Simulation summary

When a Ru dopant on a Ga site in GaN (charge 0, spin 1/2, about Cs symmetry, nucleus: Ga with 4 N at 1.95 to 1.96 Å, 3.24 Å from the atom with the most spin, mean of 2 alike) is calculated with DD-PBE0 on HSE06 geometries (remark: the isotropic part lacks core polarization), the isotropic hyperfine parameter a(⁶⁹Ga) is 46.2 MHz and the Ga-69 dipolar hyperfine constant A_dip (A∥ = A_iso + 2A_dip) is 2.11 MHz.

When a W dopant on a Ga site in β-Ga2O3 (charge +1, spin 1, on the Ga site with 6 O at a mean 2.00 Å, about C1 symmetry, nucleus: Ga with 4 O at 1.83 to 1.85 Å, 3.38 Å from the atom with the most spin) is calculated with PBEsol on HSE06 geometries (remark: the isotropic part lacks core polarization), the isotropic hyperfine parameter a(⁶⁹Ga) is 55.3 MHz and the Ga-69 dipolar hyperfine constant A_dip (A∥ = A_iso + 2A_dip) is 1.54 MHz.